DFT results

bcc Mo Σ3(111)[1-10] STGB (interstitial B at the boundary), one boron atom for every 0.17 nm² of grain boundary, elongated normal to it at 0 K with transverse dimensions constrained, 30-site bicrystal of least width 4.5 Å, boundaries separated by 14 Å, strain based on the clean bicrystal's length, positive values tensile; GGA-PBEsol (remark: not fully relaxed); normal stress at 24% strain 22.4 GPa; normal stress at 27% strain 22.6 GPa
amorphous HfO2 surface with 6.7 nm⁻² OH, modified by OH→Br replacement at 3.3 nm⁻², recoil ejection of Br from the surface, T = 0 K, cell area A = 1.19 nm², E_recoil = 6.526 eV, outward and ⊥ surface, Br bound to 2 substrate Hf atoms, height −2.00 Å relative to the topmost atom, single trajectory; r2SCAN molecular dynamics (remark: a learned potential made the glass); outward z-displacement of Br at time 13.3 fs 0.52 Å; outward z-displacement of Br at time 26.8 fs 1.00 Å; outward z-displacement of Br at time 43.3 fs 1.53 Å; outward z-displacement of Br at time 59.8 fs 2.01 Å; outward z-displacement of Br at time 79.3 fs 2.52 Å; outward z-displacement of Br at time 100.3 fs 3.02 Å
amorphous In-Ga-Zn oxide (In:Ga:Zn = 4:1:1), O atom (bonded to 4 In; to 3 In without the defect; 3.03 Å from the defect) at interstitial H (charge -1; as H on metal; nearest metals In at 1.8 Å, In at 3.1 Å, In at 3.4 Å, In at 3.5 Å and In at 3.5 Å); HSE06 on r2SCAN geometries (remark: such values missed their lab check; a learned potential made the glass; usually not the lowest form at this charge); ¹⁷O QCC (C_Q) 3.28 MHz
unmodified MgO (100) surface, ordered monolayer of the amine C4H11N (R-NH2 → RNH2*, R = butyl), 2-molecule cell, 4.55 molecules/nm²; rev-vdW-DF2 (remark: not checked against measurements); SAM formation energy per molecule vs the unfunctionalized surface and gas-phase precursor (negative if exothermic) -0.87 eV; SAM formation energy per area vs the unfunctionalized surface and gas-phase precursor (favorable when negative) -4.0 eV/nm²
bare (111)-oriented iridium surface, surface Ir atom (bonded to H and 9 Ir, and to C of the adsorbate; 0.3 Å above the adsorbate-free surface's top heavy atom) beside the adsorbed product of the step C5H5* → C5H4* + H* (earlier: Cp is adsorbed alone), adsorbed at a surface density of 0.98 × 10¹⁴ per cm²; r2SCAN+rVV10 (remark: the product may have lower forms); bond length d(Ir-H) 1.81 Å; shortest Ir-Ir bond distance 2.71 Å; maximum Ir–Ir bond length 2.93 Å; Ir(surface)-C(adsorbate) bond distance 2.07 Å
MgSiO3 with an amorphous structure, one Ne atom, energetically preferred site in one glass model, centered 2.51 Å from the nearest atom of the unperturbed network, closest approach Ne–Mg at 2.49 Å; PBE0-D3(BJ) on r2SCAN+rVV10 geometries (remark: not checked against measurements; a learned potential made the glass; bonds of the glass change); solution energy E_sol (gas-phase reference, negative = bound) 0.00 eV
single W adatom on the Cu(111) surface alloy with 25 at.% Ag in the outermost layer; transition-state theory on PBEsol with r2SCAN+rVV10's prefactor (remark: not checked against measurements; the added element's arrangement is assumed; the prefactor is assumed, and may be tenfold off); atomic exchange rate per path, adatom with surface atom, at 25 °C 0.14 s⁻¹; atomic exchange rate per path, adatom with surface atom, at 100 °C 62 s⁻¹; atomic exchange rate per path, adatom with surface atom, at 250 °C 63000 s⁻¹; atomic exchange rate per path, adatom with surface atom, at 400 °C 2.9e+06 s⁻¹
zinc-blende SiC, B–B complex (B(C)–B(Si)), 3C polytype, charge -1, spin 1/2, about C3v symmetry, nucleus: B with 3 Si at 1.93 Å and 1 B at 2.06 Å, part of the defect and with the most spin; HSE; ¹¹B quadrupolar coupling constant CQ 2.57 MHz; EFG asymmetry (Vxx − Vyy)/Vzz 0.00; Voronoi spin population of the atom 0.378 electrons; integrated s spin density inside the atomic PAW sphere 0.019 electrons; site-projected net spin of p character (PAW sphere) 0.200 electrons
CoSi2 in Fm-3m, Rh on Co's site, rich limits set by the pure elements or spontaneous vacancies, ignoring other compounds; r²SCAN (remark: not checked against measurements); defect formation energy of dissolved Rh, Co-rich chemical potentials, bulk Rh reference -0.20 eV; defect formation energy of dissolved Rh, Si-rich chemical potentials, bulk Rh reference -1.43 eV
diffusion of the Ge interstitial or interstitialcy along the Σ13 (510)[001] symmetric tilt grain boundary in diamond-cubic Si, defect charge state 0; r²SCAN (remark: not checked against measurements); defect formation energy difference ΔEf (segregated minus in bulk Si, negative if bound) -1.87 eV
unmodified TiN (100) surface, ordered monolayer of the amine C10H6F17N (R-NH2 → RNH2*, R = 1H,1H,2H,2H-perfluorodecyl), 2-molecule cell, 3.74 molecules/nm²; optB88-vdW on rev-vdW-DF2 geometries (remark: this kind of calculation missed its lab check; such changes were mostly too negative; noisy by about 0.05 eV); work function difference (coated minus uncoated) -0.17 eV
SiH4* + I* → SiH3* + HI* on Ti5Si3(0001) (Si/Ti termination); optB88-vdW//rev-vdW-DF2 (remark: not checked against measurements; the program warned about an electronic state); reaction energy at infinite separation of the adsorbed species 2.41 eV
amorphous In-Ga-Zn oxide (In:Ga:Zn = 1:4:1), O atom (neighbours Ga at 1.88 Å (which has 4 O), Ga at 1.96 Å (5 O), Ga at 2.02 Å (5 O); 2.61 Å from the defect) at an O vacancy (charge +2; the missing O was bonded to 1 In and 2 Ga; nearest metals In at 1.8 Å, Ga at 2.2 Å, Ga at 2.5 Å, In at 3.2 Å and Ga at 3.5 Å); r2SCAN with a full core hole (remark: such values missed their lab check; a learned potential made the glass; includes a lasting rearrangement of the glass); ΔE_onset (O K-edge XAS, relative to the same atom without the defect) 0.23 eV; shift of the intensity-weighted mean energy of the O K-edge absorption vs. the same atom with the defect absent -0.21 eV
Ni2Al3 in P-3m1, #164, vacancy-mediated migration of Fe, occupying the Ni lattice site, associated with a missing Ni atom; r²SCAN (remark: not checked against measurements; the whole cell distorts, so it may depend on the cell's size; activation energies built on it missed their lab check); migration energy in the (001) plane 2.49 eV; upper bound on the migration barrier for three-dimensional diffusion 2.69 eV; E_saddle,max (solute hops) − E_min (solute–vacancy pair) 2.42 eV
RhAl in Pm-3m, #221, vacancy-mediated migration of Nb, occupying the Al lattice site, associated with a missing Al atom; RPBE on r2SCAN geometries (remark: the same calculation in r2SCAN missed its lab check); Q at fixed vacancy concentration 2.61 eV
amorphous In-Zn-O with In:Zn = 1:2, O atom (of a hydroxyl; neighbours Zn at 2.01 Å (which has 5 O), In at 2.16 Å (6 O); H at 0.971 Å; 0.97 Å from the defect) at interstitial H (charge -1; as a hydroxyl; nearest metals Zn at 2.2 Å, In at 2.5 Å, Zn at 2.5 Å, Zn at 2.6 Å and Zn at 2.7 Å); HSE06 on r2SCAN geometries (remark: such values missed their lab check; a learned potential made the glass; it may ionize in a larger cell; metals trap two of the electrons, and in HSE06 such forms are almost never as stable as charge +1; includes a lasting rearrangement of the glass); ¹⁷O QCC (C_Q) -6.12 MHz; electric-field-gradient (EFG) asymmetry η 0.57
InGaZnO4 in P2/m, Rh on Ga's site, Ga and Zn ordered in rows, charge 0, spin 1, about Cs symmetry, nucleus: Ga with 5 O at 1.90 to 2.08 Å, 3.07 Å from the atom with the most spin; HSE (remark: the isotropic part lacks core polarization); ⁶⁹Ga principal hyperfine coupling constant (smallest in magnitude) -9.10 MHz; intermediate-magnitude principal value of the ⁶⁹Ga hyperfine tensor -10.4 MHz; largest-magnitude principal value of the ⁶⁹Ga hyperfine tensor -10.6 MHz
amorphous In-Ga-Zn oxide (In:Ga:Zn = 5:1:6), Zn atom (bonded to 4 O at 1.92 to 2.10 Å), defect-free, quenched sample 5; LAK on r2SCAN geometries (remark: such values missed their lab check; a learned potential made the glass); C_Q(⁶⁷Zn) -25.0 MHz
bare (111)-oriented rhodium surface, C atom (bonded to H, C and Co, and to 2 Rh of the surface) of intact adsorbed dicobalt hexacarbonyl tert-butylacetylene, adsorbed at a surface density of 1.01 × 10¹⁴ per cm²; r2SCAN+rVV10 (remark: partly dissociated, with a bond stretched by over 18%; at best metastable, as a reacted form is lower); bond length d(C-H) 1.15 Å; bond distance R(C–C) 1.40 Å; bond length d(C-Co) 2.19 Å; shortest C–Rh_surf bond distance 2.01 Å; length of the longest bond from carbon to surface rhodium 2.15 Å; height above the topmost non-hydrogen atom of the adsorbate-free surface 1.7 Å
amorphous In-Ga-O with In:Ga = 3:1, O atom (neighbours Ga at 1.86 Å (which has 4 O), In at 2.09 Å (5 O), In at 2.22 Å (5 O); 2.57 Å from the defect) at an O vacancy (charge 0; the missing O was bonded to 3 In and 1 Ga; nearest metals Ga at 1.6 Å, In at 2.0 Å, In at 2.3 Å, In at 2.7 Å and Ga at 3.4 Å); r²SCAN (remark: not checked against measurements; a learned potential made the glass; it may ionize in a larger cell; with the core hole its sign may differ); initial-state O 1s core-level binding energy shift relative to the O average in the defect-free film 0.24 eV; O 1s binding energy shift in the initial-state approximation, relative to the same atom without the defect 0.19 eV
N dangling bond + H, backed by two Si, near the interface of Si3N4 on polar GaN faces, depth 2.7 Å in a-Si3N4 from interface 1 with the Ga face (0001) of GaN; r²SCAN (remark: one site in one model; a lower structure may be missing; not checked against measurements); passivation energy referenced to molecular H2 (negative = exothermic, EF at mid-gap of GaN) -1.94 eV
chlorine incorporated in place of oxygen in an amorphous oxide of In, Ga and Zn in the atomic ratio 2:1:1, O site originally coordinated by two Ga at 1.83 and 1.84 Å and one Zn at 2.03 Å; HISS (remark: a learned potential made the glass; not checked against measurements; one site in one model); Fermi level, counted upwards from the conduction band minimum, at which the ion takes two electrons and parts into a neutral O vacancy and a distant ion (charge +1) -0.02 eV
anatase TiO2 with 1 Y for Ti and 1 P for Ti in 16 formula units, lowest arrangement found, stress-free; HSE06 on r2SCAN+rVV10 geometries (remark: the same calculation in r2SCAN+rVV10 missed its lab check; the rutile cell can't hold a distortion that may lower it; these methods wrongly put other TiO2 phases below rutile); total energy with respect to the rutile phase -89.1 meV per formula unit
product complex of the gas-phase abstraction Ru(C2H5)Cp(CO)2 + O → Ru(CH3CH)Cp(CO)2 + OH, triplet spin state; ωB97M-V//ωB97X-D3(BJ) (remark: not checked against measurements); H(298 K) − ΣH(free reactants, 298 K) -56.5 kJ/mol